{"formula": "bixbyite In2O3", "sg": "Ia-3", "case": "interstitial F, charge 0, spin 1/2, about C1 symmetry, nucleus: In with 6 O at 2.16 to 2.26 Å and 1 F at 2.17 Å, 2.17 Å from the atom with the most spin", "xc": "PBEsol on HSE06 geometries", "remark": "the isotropic part lacks core polarization", "indium-115 isotropic HFC constant [MHz]": -74.8, "anisotropic ¹¹⁵In hyperfine interaction constant b (A∥ = a + 2b) [MHz]": -0.81}